r²SCAN+rVV10 gives wz-GaN:Mg,Zr with 8.33% Mg and 8.33% Zr as percentages of all cation sites ((0001) thin film under +2% biaxial strain, one quasirandom Ga40Mg4Zr4N48 supercell) an average Bader charge of Ga of 1.65 e, an average Bader charge of Mg of 1.70 e, an average Bader charge of Zr of 2.31 e and an average Bader charge of N of -1.71 e.
HSE06 gives an O vacancy near the interface of amorphous Hf0.5Zr0.5O2 on amorphous SiO2 (3.1 Å into the amorphous SiO2 from interface 1, at a site bonded to 2 Si) (remark: one site in one model; a metastable level; a nearby site is lower; a lower state of another sort isn't counted; not converged with the cell's size; this method missed its lab check; includes rebonding) a vertical transition level relative to the a-Hf0.5Zr0.5O2 valence band maximum, q = +1 → +2 of 1.32 eV, a lattice relaxation energy following the vertical +1 → +2 transition of 2.16 eV and an offset ΔQ of the potential energy minima in the configuration coordinate diagram, +2/+1 of 11.3 amu^½ Å.
optB88-vdW//rev-vdW-DF2 gives cyclic C(CH(CH3)2)CH2CH2C(CH3)CHCH adsorbed on Ru(0001) (remark: the same calculation in rev-vdW-DF2 missed its lab check) a surface binding energy of the adsorbate, E_b (negative if bound) of -2.33 eV and an E_f (vs. CH4(g), H2(g)) of 6.30 eV.
rev-vdW-DF2 gives the band of the symmetric N-H stretch of weakly hydrogen-bonded NH2 bonded to Si (2 modes per cell) at the reacting site after the step N-H* + Si(nPr)Cl3 → N-Si(nPr)Cl2* + HCl on β-Si3N4(0001) with 6.0 NH2 and 6.0 NH per nm² (1.5 nm² cell) (remark: such values missed their lab check in r2SCAN+rVV10; the product may have lower forms) an intensity-weighted harmonic frequency ΣI_iω_i/ΣI_i of 3395 cm⁻¹.
r2SCAN gives Hf0.5Zr0.5O2 in the monoclinic P21/c phase with cation-site fractions of 6.25% La and 3.12% Ti and a compensating O-site vacancy fraction of 1.56% (zero external stress, random alloy modelled by one Zr15Hf14La2TiO63 SQS) (remark: not checked against measurements) a pseudocubic lattice parameter, shortest axis of 5.183 Å, a middle pseudocubic lattice parameter of 5.228 Å and a long-axis lattice parameter of the pseudocubic cell of 5.325 Å.
HSE06 on r²SCAN geometries predicts that a Ga atom (neighbours O at 1.88, 1.90, 1.97 and 2.12 Å; H at 1.66 Å; nearest metal Zn at 2.74 Å; 1.66 Å from the defect) at interstitial H (charge -1; as H on metal; nearest metals Ga at 1.7 Å, Zn at 1.8 Å, Zn at 2.7 Å, Ga at 3.0 Å and Ga at 3.1 Å) in amorphous 2:2:1 indium-gallium-zinc oxide (remark: such values missed their lab check; a learned potential made the glass; usually not the lowest form at this charge) has a C_Q(⁷¹Ga) of -23.7 MHz and a quadrupolar asymmetry of 0.83.
PBEsol ΔSCF on r²SCAN+rVV10 geometries gives an N atom (in C3H11AlN; bonded to 3 C and Al) of reacted AlH3(NMe3) (split into C3H11AlN (on Cu) and H (on Cu)) on bare Cu(111) slab (surface coverage 1.14 nm⁻²) (remark: its lab check passed, but had no case like this; other products may be lower; the hole is probably overscreened in this small cell) a N 1s core-level binding energy relative to E_F (calibrated against one experimental peak) of 401.45 eV.
PBE0-D3(BJ) predicts that the gas-phase reaction Rh(iPr-amd)(cod) + H2 → RhH(cod) + HiPr-amd (cod: 1,5-cyclooctadiene, iPr-amd: N,N'-diisopropylacetamidinato) has a magnitude of the imaginary vibrational frequency at the first-order saddle point of 347 cm⁻¹, a H···H separation in the TS geometry for the bond undergoing cleavage of 0.860 Å, a Rh···N separation in the TS structure for the bond undergoing scission of 2.676 Å, a length of the incipient N-H bond at the first-order saddle point of 1.676 Å and a length of the incipient Rh-H bond at the first-order saddle point of 1.814 Å.
r²SCAN+rVV10//rev-vdW-DF2 predicts that the surface reaction MoO2Br2_ads → MoOBr2_ads + O_ads on single-crystal Mo(321) (remark: this method puts whole depositions too far uphill; a pose with a barely broken bond is lower) has an energy change of the surface reaction, each species adsorbed on its own of -0.30 eV.
ωB97M-V//r²SCAN+rVV10 predicts that the reaction O-H* + Zr(NEtMe)4 → O-Zr(NEtMe)3* + HNEtMe (first ligand exchange) on hydroxylated monoclinic ZrO2(001) surface with a bridging OH density of 7.5 nm⁻² (1.07 nm² supercell) (remark: r2SCAN+rVV10 missed its lab check on barriers) has an overall barrier height, largest energy difference between any state and a later, higher one, counting desorption of 1.10 eV.
r²SCAN-D4//ωB97X-D3(BJ) predicts that the gas-phase dissociative ionization e⁻ + Al(NH2) → Al⁺ + NH2 + 2 e⁻ (remark: not checked against measurements) has a thermochemical threshold E_th(0 K) of 10.33 eV.
B2GP-PLYP-D3(BJ)//ωB97X-D3(BJ) predicts that the gas-phase dissociative ionization e⁻ + TaI → Ta⁺ + I + 2 e⁻ (remark: not checked against measurements; includes a large, rough spin-orbit shift; a ground state's spin is unsure; an atom's spin-orbit lowering may be too small) has a thermochemical threshold E_th(0 K) of 10.11 eV.